Computed values

1. Sc3BrCl2I6 (Cm, No. 8): rVV10 theoretical VBM–CBM gap 2.2 eV
2. Bi3SbO4F4 (Cm): RS-DDH theoretical VBM–CBM gap 4.7 eV
3. HfCu3 (Pm-3m, No. 221): HSE incompressibility 119 GPa
4. SrMgAu2Ga2 (P-3m1): HSEsol+SOC electronic density of states near the Fermi level (within about 0.2 eV) 0.298 states/eV per atom